Computed values

With LAK on r²SCAN geometries, we obtain for an O atom (bonded to 2 Ga and 2 Zn; 3.49 Å from the defect) at an O vacancy (charge +2; the missing O was bonded to 1 Ga and 2 Zn; nearest metals Zn at 2.6 Å, Zn at 2.8 Å, Zn at 2.9 Å, Ga at 2.9 Å and Ga at 3.5 Å) in amorphous InGaZnO₄ (a-InGaZnO₄) (remark: such values missed their lab check; a learned potential made the glass) an oxygen-17 quadrupolar coupling C_Q of 3.00 MHz.